First-principles data

aqueous-phase oxidation of Si(OH)-Si at its Si-Si bond (corner site, H-passivated Si10 cluster, (111) model) by ClO⁻, +3 explicit H2O, 1 M etchant, 1-step oxidation | ωB97M-V/C-PCM//B3LYP-D4 (remark: this method missed its lab check) | Gibbs free energy of the reactant complex relative to the separated reactants at 25 °C: 14.5 kJ mol⁻¹ | Gibbs energy of the transition state relative to the separated reactants (2 Si-O bonds form, Si-Si breaks and O-Cl breaks, 25 °C): 35.9 kJ/mol | free energy of the product complex with respect to the isolated reactants at 25 °C: -471.3 kJ mol⁻¹
β-gallium oxide, Ca_Ga–Ti_Ga pair, most stable geometry for each charge state | HSE06 hybrid DFT (remark: the supercell may bias an open shell's anisotropy; not checked against measurements) | ΔE^f (q = +1, EF = Ev, hydrostatic, ΔV/V0 = -1.5%): 234 meV | ΔE^f (q = +1, EF = Ev, hydrostatic, ΔV/V0 = +1.5%): -239 meV | strain-induced shift in formation energy under +2% in-plane biaxial strain on (001), q = +1, EF = E_VBM: -402 meV | change in defect formation energy at -1% strain under uniaxial stress along [100], charge state +1, Fermi level at the VBM: 53 meV | change in defect formation energy at +1% strain under uniaxial stress along [100], charge state +1, Fermi level at the VBM: -50 meV
hafnium diboride (P6/mmm), vacancy-mediated migration of sodium, substitutional on the Hf site, paired with V_Hf | r2SCAN meta-GGA | Bader atomic charge of sodium in the transition-state configuration: 0.77 e | local magnetic moment on Na in the transition state: 0 μB | relaxation volume at the saddle point: 3.4 Å3 | shortest Na-B interatomic distance at the saddle point: 2.41 angstrom | shortest Na-Hf interatomic distance at the saddle point: 2.51 angstrom
m-hafnium oxide, Lu_Hf, charge +1, spin 1, about C1 symmetry, nucleus: Hf with 7 O at 2.05 to 2.19 Å, 3.84 Å from the atom with the most spin | PBEsol on HSE06 geometries (remark: a lower, rearranged state exists; the isotropic part lacks core polarization) | Hf-177 isotropic HFCC: -7.81 MHz | ¹⁷⁷Hf anisotropic hyperfine parameter b (A∥ = a + 2b): 0.24 MHz
adsorbate-free Ru(0001), band of the in-plane vibration of H bonded to three Ru (mixed with the up-and-down vibration of H bonded to three Ru; the higher in wavenumber of 2 such; one mode per cell) at the reacting site before the step SiH3* → SiH2* + H* (earlier: SiH4 dissociates at its bond to H), supercell cross-section 1.0 nm² | r²SCAN+rVV10 (remark: such values missed their lab check in r2SCAN+rVV10; other bonds also changed, which the equation doesn't show) | wave number (harmonic): 758 cm^-1 | harmonic wavenumber ν̃ of the deuterated analogue (D instead of H): 536 cm^-1
α-alumina (R-3c), Sb_Al, uncharged | PBEsol (partly with r²SCAN force constants) + T-matrix (remark: not checked against measurements) | first (lowest) phonon-scattering resonance frequency, from phase shifts, whether sharp or broad: 3.6 THz
YAl3N4 (Cm), Cd on Al's site, an ordered alloy, on the 2a site with 4 N neighbours at a mean 1.96 Å, with the pure elements as reservoirs | rev-vdW-DF2 with HSE06 band edges (remark: not converged with the cell's size; not checked against measurements) | formation energy (EF = Eg/2): 3.41 eV | stable charge state q at midgap EF: -1 e
niobium nitride (Fm-3m), under uniaxial tension along [210], all other stress components relaxed | r2SCAN meta-GGA (remark: in r2SCAN the structure is unstable, or nearly so, even before it's strained) | transverse strain along [001] at 1% tensile strain: -0.1 % | transverse strain along [001] at 2.5% tensile strain: -0.3 % | transverse strain along [001] at 3.8% tensile strain: -0.4 % | transverse strain along [001] at 4.4% tensile strain: -0.5 % | transverse strain along [001] at 5% tensile strain: -0.6 % | transverse strain along [001] at 6.2% tensile strain: -0.9 %
N/Nb(110) with 3.3 N atoms nm⁻² adsorbed on the originally clean surface, 0.92 nm^2 surface supercell | RPBE//r²SCAN+rVV10 (remark: r2SCAN+rVV10 missed its lab check on level shifts) | electron work function: 4.10 eV | change in work function from the unmodified surface: -0.28 eV
shorted capacitor of monoclinic (P21/c) Hf0.5Zr0.5O2 (001) between Ni(001) electrodes, 8 cation planes thick, ordered alloy, clamped to the polar phase's lattice, twofold axis a along the polar phase's long axis, fcc Ni strained to fit the film, abrupt single-domain model, at the narrower of its two interfaces | r²SCAN+rVV10 (remark: not checked against measurements) | O(film)–Ni(electrode) contacts per unit interface area: 11.4 per nm² | minimum O(film)–Ni(electrode) interatomic distance d_min: 1.93 angstrom | avg. contact length, film O to electrode Ni: 1.97 angstrom | Hf(film)–Ni(electrode) contacts per unit interface area: 17.0 per nm² | minimum Hf(film)–Ni(electrode) interatomic distance d_min: 2.60 angstrom | avg. contact length, film Hf to electrode Ni: 3.15 angstrom
wurtzite aluminum nitride, Ca_Al–Hf_Al pair, charge +1, spin 1/2, about C1 symmetry, nucleus: N with 4 Al at 1.85 to 1.90 Å, 2.78 Å from the atom with the most spin | DD-PBE0 on HSE06 geometries | isotropic hyperfine parameter A_iso of ¹⁴N: 3.35 MHz | axial part b of the ¹⁴N hyperfine interaction (A∥ = a_iso + 2b): 3.08 MHz | e²Qq/h (¹⁴N): 0.10 MHz | atomic spin population (Voronoi partitioning): 0.053 electrons
a-InGaZnO (In:Ga:Zn = 3:2:1), O atom (bonded to 2 In, 1 Ga and 1 Zn; 3.83 Å from the defect) at an O vacancy (charge +2; the missing O was bonded to 1 In, 1 Ga and 2 Zn; nearest metals Ga at 2.3 Å, Zn at 2.3 Å, Zn at 2.5 Å, In at 2.6 Å and Zn at 3.1 Å) | r2SCAN meta-GGA (remark: not checked against measurements; a learned potential made the glass; without the cell's charged background, about 0.2 eV higher per unit of positive charge; with the core hole its sign may differ) | initial-state ΔBE(O 1s) vs. the O mean in the defect-free film: 0.15 eV | defect-induced initial-state shift in the O 1s binding energy of the same atom: 0.17 eV
the gas-phase dissociation MnCp(CO)2(PH3)⁻ (in loosely held pieces) → Mn(CO)2(PH3) + Cp⁻ | ωB97M-V//ωB97X-D3(BJ) (remark: not checked against measurements; the double hybrid and the other functionals disagree) | E_diss at 0 K: 2.67 eV
monoclinic zirconia (P21/c), interstitial vanadium diffusion, path: the lowest for long-range travel along one line, charge +2 | DD-r²SCAN (remark: a rival form or path lies close; the supercell may bias an open shell's anisotropy; not checked against measurements) | dE_m/dε for in-plane biaxial strain, (001) plane (ε > 0 in tension): -93 meV/% | change in migration barrier per unit tensile strain, uniaxial stress along [100]: -115 meV/%
aqueous-phase reaction [Hg(NH2OH)(H2O)5]²⁺ + NH2OH → [Hg(NH2OH)2(H2O)2]²⁺ + 3 H2O, ligand, in any protonation state: hydroxylamine | PBE0-D3(BJ)/SMD//B3LYP-D4 with 12 explicit outer waters (remark: the same calculation in ωB97M-V/SMD missed its lab check; the method's mean absolute error on like measurements is 3.3 log units) | log K for binding at 25 °C: 6.9
4H-silicon carbide, Cl_C–P_Si pair, most stable geometry for each charge state | HSE06 hybrid DFT (remark: not checked against measurements) | ΔE^f (q = +1, EF = Ev, hydrostatic, ΔV/V0 = -1.5%): 247 meV | ΔE^f (q = +1, EF = Ev, hydrostatic, ΔV/V0 = +1.5%): -245 meV | strain-induced shift in formation energy under -2% in-plane biaxial strain on (001), q = +1, EF = E_VBM: 500 meV | strain-induced shift in formation energy for the lowest-energy defect orientation, uniaxial stress along [100], -1% strain, q = +1, EF = E_VBM: 137 meV | strain-induced shift in formation energy for the lowest-energy defect orientation, uniaxial stress along [100], +1% strain, q = +1, EF = E_VBM: -68 meV
SiO2/GaN(1-100) interface with a nearby oxygen vacancy, 5.4 Å deep in amorphous SiO2 from interface 1, site coordinated to 2 Si, EF = 0 measured from the GaN VBM, molecular O2 reference | r2SCAN meta-GGA (remark: one site in one model; not checked against measurements) | ΔEf, charge state +2: 4.52 eV | ΔEf, charge state +1: 5.44 eV | ΔEf, charge state 0: 5.13 eV
aqueous cleavage of the Si-O bond of Si(OSiH3)2(CH3)-OSiH3 (a cluster model of a low-k organosilicate) by water (helped by F⁻), associative attack at 1 molar etchant, with 3 more water molecules included explicitly | r²SCAN-D4/SMD//B3LYP-D4 (remark: this method missed its lab check; the change with temperature is unreliable) | common logarithm of the transition-state theory (TST) rate per bond per second in 1 molar etchant at 80 °C: -1.0
α-cristobalite SiO2(101) with 4.9 F per nm², one impact of a neutral 50 eV Ar atom, incident along the normal, aimed at a point 0.1 Å from the highest Si atom, on a line that passes 0.72 Å from F 1.3 Å above the top and 0.10 Å from Si 0.1 Å below the top, slab at 0 K | PBEsol on r²SCAN geometries (remark: not checked against measurements; one trajectory, not a mean) | energy of the relaxed post-impact slab and all outgoing species at rest, relative to the initial slab plus the isolated projectile: 3.82 eV
isolated neutral Re–Ir atom pair, lowest electronic state found, unrestricted calculation | scalar-relativistic r²SCAN | ⟨S²⟩ value at R = 1.6 Å: 2.01 | ⟨S²⟩ value at R = 1.8 Å: 2.01 | ⟨S²⟩ value at R = 2 Å: 6.05
interstitial Si near the interface of HfO2/SiO2 on Si(001), 2.5 Å into the amorphous HfO2 from interface 2, the first interface of SiO2 with HfO2, bonded to 1 Hf + 3 O at charge +2, bonded to 1 Hf + 3 O at charge 0 | HISS (remark: one site in one model; includes a wider rearrangement of the stack; not converged with the cell's size; the same calculation in HSE06 missed its lab check) | effective correlation energy U_eff at charge state +1: -0.57 eV
shorted thin-film capacitor of wurtzite-structured Zn0.67Mg0.33O(0001) with Zr-terminated ZrN(111) as top and bottom electrodes, 8 cation monolayers, zigzag-chain minority-cation order, rs-ZrN epitaxially strained to the film, single-domain state | RPBE on r²SCAN+rVV10 geometries (remark: not checked against measurements; an interface reacted; carriers spilled into the film in r2SCAN+rVV10, so barriers and fields reflect a pinned band edge, not the interface) | through-thickness electric field in the film (positive along P, negative against it): -3.8 MV/cm
amorphous In-Zn mixed oxide with a molar In-to-Zn ratio of 5:1, O atom (bonded to 3 In and 1 Zn; 3.01 Å from the defect) at an O vacancy holding one H (charge -1; as H on metal; the missing O was bonded to 4 In; nearest metals In at 1.7 Å, In at 2.4 Å, In at 2.4 Å, In at 2.8 Å and Zn at 3.4 Å) | LAK on r²SCAN geometries (remark: such values missed their lab check; a learned potential made the glass; metals trap two of the electrons, and in HSE06 such forms are almost never as stable as charge +1) | ¹⁷O NMR quadrupolar coupling parameter C_Q: 2.40 MHz
vacant Al site near the interface of SiO2 on both polar faces of Al0.25Ga0.75N, 3.9 Å into the Al0.25Ga0.75N from interface 2 (N-face (000-1) Al0.25Ga0.75N against SiO2), site bonded to 4 N | HSE06 hybrid DFT (remark: one site in one model; the defect moves or rebonds away from this site; not converged with the cell's size; this method missed its lab check) | E(+4/+3) − EV, with EV of Al0.25Ga0.75N: 0.02 eV | CTL (+4/+3) depth below the Al0.25Ga0.75N CBM: 3.70 eV | Fermi level above the amorphous SiO2 VBM at which charge states +4 and +3 have equal formation energy: 0.95 eV | energy from the +4/+3 transition level up to the amorphous SiO2 CBM: 6.52 eV | E(+3/0) − EV, with EV of Al0.25Ga0.75N: 1.05 eV | CTL (+3/0) depth below the Al0.25Ga0.75N CBM: 2.67 eV